At the DFT-PBEsol level, RuPd4Zn5 in P4/mmm shows a V/N of 13.6 Å^3/atom.
According to DFT-PBEsol, tetragonal LaMn2Al5 in I4/mmm has a magnetic moment of 0.00 Bohr magnetons per atom.
At the rVV10 level, orthorhombic Mo2TaSnS8 in Amm2 shows a density of electronic states g(E) within roughly 0.4 eV on either side of the Fermi level of 0.430 states/eV per atom.
At the DFT-HSE06 level, CsMg3ZnSbAs2 in Pmm2 shows a mass density of 4.034 g/cm3, an average nearest-neighbor distance of 2.804 Å, a lattice constant a of 4.435 Å, a b-axis lattice constant of 4.527 Å, a c lattice constant of 11.13 Å and a mean distance d_avg of the 8 nearest atoms from the Sb site of 2.904 Å.
At the DFT-PBEsol level, NaRhBr6 in R-3 (remark: doubtful: the cells may be in different spin or electronic states, so their differences needn't come from the stated change) shows a density of electronic states g(E) within roughly 0.2 eV on either side of the Fermi level of 0.832 states/eV per atom.
At the DFT-r2SCAN level, monoclinic Hg5ZnS4TeSe in Pm (under 2 GPa pressure) shows a calculated energy band gap of 0.00 eV.
According to DFT-HSE06, tetragonal Tl2MnSiTe4 in I-42m has an E_f of -0.40 eV/atom.
According to BEEF-vdW, cubic VMnFe4 in F-43m (constrained to the VMoFe4 lattice) (remark: doubtful) has a magnetic moment of 1.71 Bohr magnetons per atom.